Calculated properties

r2SCAN+rVV10 gives a (10-10)-oriented Br3MgRb surface in P6_3/mmc, hexagonal a surface energy σ of 0.17 J/m². r2SCAN+rVV10 gives the (010) surface of Cd2ZnSe3 in Imm2 a surface energy σ of 0.49 J/m².